First-principles data

Within DFT (r2SCAN), an O atom (bonded to 1 In and 2 Ga; 3.11 Å from the defect) at an O vacancy (charge +2; the missing O was bonded to 2 Ga and 1 Zn; nearest metals Ga at 1.4 Å, Zn at 2.2 Å, Ga at 2.5 Å, Zn at 2.7 Å and Zn at 2.8 Å) in amorphous 2:1:3 indium-gallium-zinc oxide (remark: not checked against measurements; a learned potential made the glass; includes a lasting rearrangement of the glass; without the cell's charged background, about 0.2 eV higher per unit of positive charge; with the core hole its sign may differ) is found to have an initial-state chemical shift of the O 1s binding energy from its mean in the defect-free film of 0.40 eV and an initial-state O 1s core-level shift (CLS) from the same atom's binding energy in the pristine structure of 0.30 eV. Within PBEsol on HSE06 geometries, H at an interstitial site (H_i) in zincblende indium phosphide (charge 0, spin 1/2, about C3v symmetry, nucleus: In with 3 P at 2.58 Å, with the most spin) (remark: this charge is never the stable one) is found to have a net unpaired spin inside the atomic Voronoi polyhedron of 0.310 electrons. Within rev-vdW-DF2, NbBr5 adsorbed on Si-terminated NbSi2(10-12) precovered with 5.2 I per nm² (1.53 nm² cell) (remark: this method missed its lab check on clean surfaces; an adsorbed state may be short-lived) is found to have an adsorption energy (negative values indicate binding) of -0.89 eV. C on O's site in monoclinic ZrO2 in P21/c (on the O site with 3 Zr neighbours at a mean 2.09 Å, net spin 1 μB at charge +1 and 0 μB at charge 0, in a metastable form at charge 0) was studied in DFT (r2SCAN) (remark: one charge is never the lowest (negative U); the host also self-traps holes; such energies were too low in their lab check), where its vertical emission energy for radiative hole capture at charge state 0 equals 1.74 eV and its vertical valence-band-to-defect transition energy, initial charge +1 equals 3.69 eV.